Simulation summary

- Pt5Ga [P-62m]: HSE06 hybrid DFT bulk modulus 244 GPa
- Zr2Pt2GaBi [I-42d]: PET-OMat-S (machine-learned potential) bulk modulus 123 GPa
- scheelite-type BaMoO4 [I41/a], +2.4% axial strain along [100] at fixed cross-section: DD-r2SCANH computed band-gap energy 7.04 eV; vs experimental value: unstrained BaMoO4 (scheelite, I41/a): optical gap 4.3 eV (powder, solid-state synthesis at 900 C, crystallite size 154 nm, UV-Vis absorption)
- Ba2PoTe [P4/mmm]: PET-MAD-S 1.6 (machine-learned potential) energy of mixing ΔE_mix (reference states: BaPo and BaTe, both in space group Fm-3m) -0.488 meV per atom
- ordered Ba0.5Sr0.5SbO2Cl [Amm2]: DFT-LDA direction-averaged optical dielectric constant 4.103, mean long-wavelength refractive index 2.026
- stannite Cu2MnSnS4 [I-42m], +1.5% (110) biaxial strain: r2SCAN meta-GGA (remark: without LO-TO splitting) highest-frequency Γ mode without LO–TO splitting 334 cm⁻¹
- WMoSn [I4/mmm], under 3 GPa: AM05 V/N 17.9 Å³ per atom
- ordered Hf0.5Zr2.5Rh2Cu [I4mm], +3% (110) biaxial strain: DFT (PBEsol) lowest zone-center optical phonon frequency (negative if imaginary) 30.42 cm⁻¹
- Si5C3 [R3m], +1% axial strain in the [0001] direction: MACE-MPA-0 (machine-learned potential) (remark: without LO-TO splitting) highest-frequency Γ mode without LO–TO splitting 664 cm⁻¹
- ZrVSe4 [C2/m]: rVV10 V/N 23.5 Å³ per atom
- Cs4GaI5 [I4]: DFT (PBEsol) elastic modulus C33 22.21 GPa, elastic modulus C44 2.12 GPa, ν (Hill average) 0.305, polycrystalline P-wave velocity 2.007 km/s, aggregate shear-wave velocity V_S 1.062 km/s, Debye temperature Θ_D from the average sound velocity 95.08 K
- KBrF6 [R-3]: r2SCAN meta-GGA lowest zone-center optical phonon frequency (negative if imaginary) 73.53 cm⁻¹, direction-averaged optical dielectric constant 2.426, mean long-wavelength refractive index 1.557, birefringence n_∥ − n_⊥ relative to the optic axis 0.033
- ordered YFe2Si1.5Ge0.5 [Amm2]: r2SCAN meta-GGA bulk modulus 146 GPa
- MoSeTe [Pm]: DFT-LDA directional harmonic mean hole mass ⟨1/m_h*⟩⁻¹ 1.327 mₑ
- Rh [P63/mmc], +1% (0001) biaxial strain: PBEsol+DMFT largest lasting magnetic moment of any d shell in the paramagnetic regime 0.158 μB, largest equal-time local magnetic moment of any d shell 1.332 μB, quasiparticle mass renormalisation 1.241
- Cs3KH4S4 [R3m]: DFT (PBEsol) V/N 28.1 Å³ per atom
- zincblende Sn0.5Si0.5: optB86b-vdW V/N 27.7 Å³ per atom
- Ni2Ag3 [R-3m]: DFT-LDA (remark: doubtful) magnetic moment 0.09 Bohr magnetons per atom
- B5P2As2Sb [Imm2]: mTASK computed band-gap energy 0.84 eV
- Ta2NbRe [Fm-3m]: rev-vdW-DF2 V/N 16.9 Å³ per atom
- ordered YGa1.5Al1.5 [Pmmm]: HSE06 hybrid DFT lowest zone-center optical phonon frequency (negative if imaginary) 91.68 cm⁻¹
- PdSnSb2 [Cmmm]: r2SCAN meta-GGA average DOS within approximately ±0.2 eV of the Fermi level 0.533 states/eV per atom, mean Fermi speed 7.890 10⁵ m/s
- Hf2Pd3Ag [P4mm]: HSEsol+SOC computed band-gap energy 0.00 eV
- Zr2HfN [P63/mmc]: DFT (PBEsol) elastic modulus C33 260.0 GPa, elastic modulus C44 50.62 GPa, ν (Hill average) 0.323, polycrystalline P-wave velocity 4.910 km/s, aggregate shear-wave velocity V_S 2.509 km/s, Debye temperature Θ_D from the average sound velocity 323.2 K